InRhPt2 (I4/mmm) was studied in DFT (r2SCAN), where its E_f equals -0.3 eV per atom.
Ru3Y3Ce (R3m) was studied in DFT (r2SCAN), where its bare intraband plasma frequency ħω_p equals 2.93 eV, its lowest plasmon energy equals 12.20 eV, its solar-weighted absorptance of an optically thick sample equals 44 %, its luminous transmittance of a 10 nm thick film equals 20 %, its width of the hyperbolic region equals 0.00 eV and its interband ε2 averaged over 800–2500 nm equals 34.
Mg4As2O (I4/mmm) was studied in DFT (r2SCAN), where its Pugh's ductility index (B/G) equals 1.53, its longitudinal acoustic velocity equals 6.41 km s⁻¹, its shear wave velocity equals 3.79 km s⁻¹, its average sound speed v_avg equals 4.20 km s⁻¹, its ΘD equals 491 K and its glass limit of κ_lat equals 1.2 W m-1 K-1.
Within r2SCAN+rVV10, Bi4CuRh3Sr2 (P-4m2) is found to have a number of 6p electrons per bismuth atom in filled states of 3.6 and a centre of gravity of the occupied Bi 6p states with respect to the Fermi energy of -3.28 eV.
Within DFT (r2SCAN), Au2Ca3Si3 (Cmcm) is found to have a bare intraband plasma frequency ħω_p of 3.12 eV, a minimum principal-axis bare plasma energy ħω_p,min of 1.63 eV, a lowest plasmon energy of 13.67 eV, a solar-weighted absorptance of an optically thick sample of 52 %, a luminous transmittance of a 10 nm thick film of 28 % and a width of the hyperbolic region of 0.00 eV.
Within DFT (r2SCAN), Nb3Ti (P4/mmm) is found to have a bare intraband plasma frequency ħω_p of 6.19 eV, a minimum principal-axis bare plasma energy ħω_p,min of 5.72 eV, a lowest plasmon energy of 10.45 eV, a −ε′/ε″ (633 nm) of 0.45, a solar-weighted absorptance of an optically thick sample of 31 % and a luminous transmittance of a 10 nm thick film of 29 %.
Within DFT (r2SCAN), CuAsS2 (Pna21) is found to have an n-type DOS effective mass of 0.69 m_e, a 300 K effective density of conduction-band states NC of 1.4e+19 per cm³, a gap to the next-higher conduction band of 0.48 eV, a mh of 1.2 m_e, a density of states effective mass of holes of 1.8 m_e and an effective density of states in the valence band at 300 K of 5.9e+19 per cm³.
InPd6Ca2B (C2/m) was studied in DFT (r2SCAN), where its number of 2p electrons per boron atom in filled states equals 2.4 and its centre of gravity of the occupied B 2p states with respect to the Fermi energy equals -4.60 eV.
Within DFT (r2SCAN), Zn2B2O5 (P-1) is found to have a stiffness coefficient c24 of 22.1 GPa, a stiffness coefficient c25 of 21.7 GPa, a stiffness coefficient c26 of -41.1 GPa, a stiffness coefficient c34 of 16.7 GPa, a stiffness coefficient c35 of 25.6 GPa and a stiffness coefficient c36 of -4.8 GPa.
InNi2Mg (P63/mmc) was studied in DFT (r2SCAN), where its interband ε2 at 3 eV equals 9.9 and its interband ε2 at 5 eV equals 7.4.
Within DFT (r2SCAN), Rb9Au3O2 (P-3m1) is found to have a width of the hyperbolic region of 0.00 eV and an interband ε2 averaged over 800–2500 nm of 3.2.
Within DFT (r2SCAN), AlNbNi2 (P63/mmc) is found to have a bulk modulus K of 196 GPa.
Within DFT (r2SCAN), ordered SrIn0.5Al3.5 (P-4m2) is found to have an interband ε2 averaged over 800–2500 nm of 20.
YCa3 (R-3m) was studied in DFT (r2SCAN), where its Vzz(Y) equals 3.03 ×10²¹ V/m² and its Y quadrupolar asymmetry parameter ηQ equals 0.00.
C4H16Cl2CuN4O8 (P-1) was studied in r2SCAN+rVV10, where its E_f equals -0.3 eV per atom.
Within DFT (r2SCAN), MoBiO4Cl (C2/m) is found to have an n-type DOS effective mass of 2.3 m_e, a 300 K effective density of conduction-band states NC of 8.5e+19 per cm³, a gap to the next-higher conduction band of 0.33 eV, a mh of 3.5 m_e, a density of states effective mass of holes of 4.4 m_e and an effective density of states in the valence band at 300 K of 2.3e+20 per cm³.